In2GaPSb2 (11-20) surface (P3m1), d_slab = 8.7 Å / HSEsol / ionization potential (IP) 5.13 eV
CoTi2Ge2 (P4/mbm) / PET-OMat-S (machine-learned potential) / formation energy per atom -0.54 eV atom⁻¹
CaRhAsF (P4/nmm), neutral As vacancy, 32-atom cell / SG4 / electronic density of states near the Fermi level (within about 0.4 eV) 0.320 states/eV per atom
Sr5Bi3 (P63/mcm), K substituting for Sr (14-fold site), 1 in 20 / DFT (PBEsol) / a-axis length 9.700 Å / unit-cell edge length c 7.339 Å / ⟨d_NN⟩ (dopant site, 14-fold coordination) 3.783 Å / volumetric strain based on volume per atom 0.409 %
CaPtAl (100) surface (P4/nmm), d_slab = 10.5 Å / rev-vdW-DF2 / vacuum work function 3.71 eV
Ca2Pt4NiGe3 (P-4m2), neutral C interstitial, 30-atom supercell / optPBE-vdW / electronic density of states near the Fermi level (within about 0.4 eV) 0.556 states/eV per atom
ordered In0.625Ga0.375Te (I4/mmm), neutral H interstitial, 32-atom supercell / DFT-LDA / electronic density of states near the Fermi level (within about 0.4 eV) 0.392 states/eV per atom
CaAu7 (Fm-3m), neutral antisite Ca on the Au sublattice (next to 12 Au), 32-atom supercell, Ca-rich conditions / HSE06 hybrid DFT (remark: doubtful: it includes the strain energy of another functional's geometry) / defect formation energy -2.18 eV
Ba4Ag2N (P21/m) / MS-PBEl / electronic density of states near the Fermi level (within about 0.4 eV) 0.666 states/eV per atom
TaWS3Se (Cm), Sb incorporated on the Ta sublattice, x_Sb = 25% / rVV10 / electronic density of states near the Fermi level (within about 0.4 eV) 0.323 states/eV per atom
Cs2KIrF6 (Fm-3m) / DFT (PBEsol) / lowest Γ-point phonon frequency excluding acoustic modes (imaginary reported as negative) 52.90 cm-1
K2Sn2S5 (C2/c), As incorporated on the S sublattice (site 1 of 3), substitution level 1/20 / HSE06 hybrid DFT / theoretical energy gap between occupied and unoccupied states 1.503 eV / net spin magnetization integrated over the cell 1 μB / max. atomic spin moment m_s 0.525 μB
ordered Sn0.25Ge0.25Si0.5O2 (P2/m), neutral missing Si atom, 48-site supercell, all Δμ = 0 relative to the elemental phases / DFT (PBEsol) / defect formation energy 13.94 eV
BeSnPAs (I212121), Ge incorporated on the Sn sublattice, substitution level 1/8 / r2SCAN meta-GGA / a-axis length 5.485 Å / cell parameter along the b axis 5.489 Å / unit-cell edge length c 11.02 Å / ⟨d_NN⟩ (dopant site, 4-fold coordination) 2.423 Å / volumetric strain based on volume per atom -1.448 %
In8Al, (100)-oriented film, approximately 10 Å thick, with Ga on the outermost In sites / GAM / electronic density of states near the Fermi level (within about 0.2 eV) 0.499 states/eV per atom
Sr3Bi2S4Te2 (R-3m), neutral Bi-on-Te antisite, 33-atom cell, from the pure elements / optB88-vdW (remark: doubtful: it includes the strain energy of another functional's geometry) / defect formation energy 1.28 eV
TaPd9Sb2 (P4/mmm), Zn incorporated on the Pd sublattice (site 1 of 4), x_Zn = 11.1% / DFT-LDA / electronic density of states near the Fermi level (within about 0.4 eV) 0.833 states/eV per atom
Ga2NP (110) surface (Pmc21), d_slab = 12.1 Å / DFT (PBEsol) / electron affinity 4.19 eV
V3SnO8 (P1) / DFT (PBEsol) (remark: doubtful: it relaxed to a cell whose proportions differ from the given one's by over 8%) / electronic density of states near the Fermi level (within about 0.4 eV) 0.392 states/eV per atom / spin polarisation near the Fermi level 82.42 % / max. atomic spin moment m_s 0.949 μB
Mn2FePtNi2 (P4mm), (110) surface, 3.8 Å film / r2SCAN meta-GGA / vacuum work function 4.49 eV
ordered Hf0.75Zr0.25SSe (P2/m), neutral missing Hf atom (site 2 of 3), 24-atom supercell / rVV10 / theoretical maximum bandgap in the neighbourhood of the Fermi energy 0.700 eV / theoretical energy gap between occupied and unoccupied states 0.700 eV
LaCoH6 (R-3m), Zr substituting for La, 1 in 4 / DFT (PBEsol) / substitutional energy 2.56 eV
Ti2WB2, (100)-oriented film, roughly 9 angstroms thick, using the ordered phase's crystallographic axes, outermost titanium atoms replaced by scandium / DFT (PBEsol) / electronic density of states near the Fermi level (within about 0.2 eV) 0.632 states/eV per atom
CuBiS2 (100) surface (Fdd2), d_slab = 9.5 Å / vdW-DF3-opt1 (remark: doubtful: it includes the strain energy of another functional's geometry) / surface formation energy 0.39 J/m^2
Cs2MoOBr5 (I4mm) / DFT-LDA / average electron effective mass 1.46 m_0
TaNi14Zn (P4/mmm) / DFT (PBEsol) / electronic density of states near the Fermi level (within about 0.4 eV) 1.339 states/eV per atom / spin polarisation near the Fermi level -40.23 % / max. atomic spin moment m_s 0.723 μB
beta-gallium(III) selenide, Sc incorporated on the Ga sublattice (site 2 of 2), substitution level 1/20 / SevenNet-0 (machine-learned potential) / substitutional energy -1.89 eV
CrFe3Sb4 (10-10) surface (P-3m1), d_slab = 10.2 Å / TM / electronic density of states near the Fermi level (within about 0.2 eV) 0.765 states/eV per atom / spin polarisation near the Fermi level -25.44 % / max. atomic spin moment m_s 3.095 μB
La6AuAg2 (P-3m1) / PET-OMAD-S (machine-learned potential) / formation energy per atom -0.37 eV atom⁻¹
WRh2 (I41/amd) / rev-vdW-DF2 / theoretical band gap 0.00 eV
TiAl7 (Fm-3m), neutral missing Al atom (next to 10 Al and 2 Ti), 32-atom supercell / r2SCAN meta-GGA / average nearest-neighbor outward relaxation at the defect site -0.024 Å / largest host-atom relaxation distance 0.088 Å
Sr3Fe2O7 (I4/mmm), C substituting for O (site 1 of 3), 1 in 28 / DFT (PBEsol) / substitutional energy 5.79 eV